Simulation summary

crystal, symmetry, case, theory, result
Cd2STe, Pmn21, -, PET-OMAD-S (machine-learned potential), lowest optical phonon at the zone centre (negative if imaginary) 29.90 cm⁻¹
FePd7, Fm-3m, -, MACE-MPA-0 (machine-learned potential), lowest optical phonon at the zone centre (negative if imaginary) 62.01 cm⁻¹
CaCuZnAl, R3m, -, DFT-PBEsol, lowest optical phonon at the zone centre (negative if imaginary) 117.7 cm⁻¹; resistivity from phonons at 300 K (in the basal plane) 9.304 μΩ cm; resistivity from phonons at 300 K (along c) 30.22 μΩ cm; electron-phonon coupling constant λ 0.378; electrons' mean free path at 300 K 11.22 nm
In2Al5As4P3, R3m, +1% biaxial strain in the (0001) plane, DFT-PBEsol, lowest optical phonon at the zone centre (negative if imaginary) 33.38 cm⁻¹
LaHfC, Pmmn, -, PET-OMat-S (machine-learned potential), lowest optical phonon at the zone centre (negative if imaginary) 82.52 cm⁻¹
chalcopyrite CdGeAs2, I-42d, +2.4% shear strain between [001] and [110], PET-OMAD-S (machine-learned potential), lowest optical phonon at the zone centre (negative if imaginary) 39.68 cm⁻¹
Na2SrSiO4, I-42m, -, DFT-PBEsol, lowest optical phonon at the zone centre (negative if imaginary) 75.01 cm⁻¹; mean electronic relative permittivity 2.949; long-wavelength refractive index (mean over directions) 1.717; birefringence (extraordinary less ordinary index) 0.060
Be2Si2PSb3, C2, -, DFT-PBEsol, lowest optical phonon at the zone centre (negative if imaginary) 86.05 cm⁻¹
AlSeH, P1, -, HSE06+D3(BJ), lowest optical phonon at the zone centre (negative if imaginary) 62.62 cm⁻¹
BiInSb2Te6, Imm2, -, SevenNet-l3i5 (machine-learned potential), lowest optical phonon at the zone centre (negative if imaginary) -36.22 cm⁻¹
Ti2Hg, I4/mmm, -, PET-OMAD-S (machine-learned potential), lowest optical phonon at the zone centre (negative if imaginary) 88.91 cm⁻¹
Cs2GeCl4Br2, I4/mmm, -, DFT-HSE06, lowest optical phonon at the zone centre (negative if imaginary) 34.86 cm⁻¹